Calculated properties

compound & symmetry & method & result \\
\hline
orthorhombic KCeAuSe3 (potassium cerium gold selenide) & Cmcm, no. 63 & r²SCAN+rVV10 & electrons per atom (filled shells, K 3p) 6.0; band centre from the valence band top (filled shells, K 3p) -13.56 eV; electrons per atom (filled shells, Ce 5d) 2.2; electrons per atom (filled shells, Ce 4f) 1.1; band centre from the valence band top (filled shells, Ce 4f) -0.78 eV; electrons per atom (filled shells, Au 5d) 9.6 \\
tetragonal Sr2RhAu3In4 intermetallic & P-4m2, no. 115 & r²SCAN & electrons per atom (filled shells, In 5p) 2.4; band centre from the Fermi level (filled shells, In 5p) -2.77 eV \\
Sr3In2Bi4 & Pnnm & r²SCAN+rVV10 & electrons per atom (filled shells, In 5s) 1.2; band centre from the Fermi level (filled shells, In 5s) -5.70 eV; electrons per atom (filled shells, In 5p) 1.9; electrons per atom (filled shells, Bi 6s) 1.7; band centre from the Fermi level (filled shells, Bi 6s) -10.74 eV; electrons per atom (filled shells, Bi 6p) 4.2 \\
trigonal ZrTiSnC (zirconium titanium tin carbide) & P-3m1, no. 164 & r²SCAN & electrons per atom (filled shells, Sn 5p) 2.8; band centre from the Fermi level (filled shells, Sn 5p) -3.23 eV; electrons per atom (filled shells, C 2p) 3.3; band centre from the Fermi level (filled shells, C 2p) -3.50 eV \\
Y6In2N & Fm-3m & r²SCAN & electrons per atom (filled shells, Y 4d) 1.9; band centre from the Fermi level (filled shells, Y 4d) -1.76 eV; electrons per atom (filled shells, In 5s) 1.2; band centre from the Fermi level (filled shells, In 5s) -5.91 eV; electrons per atom (filled shells, In 5p) 2.6; band centre from the Fermi level (filled shells, In 5p) -1.86 eV \\
monoclinic NaCa2ReO6 (sodium calcium rhenium oxide) & P2_1/c, no. 14 & r²SCAN & electrons per atom (filled shells, Re 5d) 3.8; band centre from the valence band top (filled shells, Re 5d) -4.66 eV; electrons per atom (filled shells, O 2p) 5.0; band centre from the valence band top (filled shells, O 2p) -1.86 eV \\
Sr2BiAlO6 & I4/m & r²SCAN & electrons per atom (filled shells, Bi 6s) 0.9; band centre from the valence band top (filled shells, Bi 6s) -9.08 eV; electrons per atom (filled shells, Bi 6p) 1.1; band centre from the valence band top (filled shells, Bi 6p) -4.37 eV; electrons per atom (filled shells, Al 3p) 0.7; band centre from the valence band top (filled shells, Al 3p) -3.64 eV \\
triclinic C9H9Br3N2O3 & P-1, no. 2 & r²SCAN+rVV10 & electrons per atom (filled shells, N 2p) 3.6; band centre from the valence band top (filled shells, N 2p) -5.96 eV; electrons per atom (filled shells, Br 4p) 5.0; band centre from the valence band top (filled shells, Br 4p) -2.92 eV \\